Calculated properties

clean tungsten (110) surface, reaction HfCl4 → HfCl3* + Cl* at a full inhibitor layer of (dimethylamino)dimethyl(3,3,3-trifluoropropyl)silane (bound by SiMe2(C2H4CF3)(NMe2) → SiC6H13NF3* + CH3*; 1.3 per nm²), 1.48 nm² of surface per supercell by r2SCAN+rVV10 (remark: the inhibitors move aside, over an unknown barrier) -> Bader charge on the reacting W atom in the transition state 0.23 e, Bader charge on the reacting Hf atom in the transition state 1.94 e, Bader charge on the reacting Cl atom in the transition state -0.70 e
uncovered WC(0001) terminated by W, reaction Ru(EtCp)2 → C14H17Ru* + H* (by C-H scission; Ru(EtCp)2 = bis(ethylcyclopentadienyl)ruthenium) at a full inhibitor layer of (dimethylamino)trimethylsilane (bound by SiMe3(NMe2) → SiC4H12N* + CH3*; 1.1 per nm²), 0.88 nm² of surface per supercell by r2SCAN+rVV10 (remark: an unconfirmed saddle) -> Bader charge on the reacting W atom in the transition state 0.93 e, Bader charge on the reacting C atom in the transition state -0.34 e, Bader charge on the reacting H atom in the transition state -0.10 e
bare tetragonal W2N(001), of the β-Mo2N type, reaction Ru(EtCp)2 → C14H17Ru* + H* (by C-H scission, on the surface's metal atoms; Ru(EtCp)2 = bis(ethylcyclopentadienyl)ruthenium), 1.46 nm² cell by r2SCAN+rVV10 (remark: crowded by its periodic images; the slab has a lower form) -> Bader charge on the reacting W atom in the transition state 1.18 e, Bader charge on the reacting C atom in the transition state -0.36 e, Bader charge on the reacting H atom in the transition state -0.18 e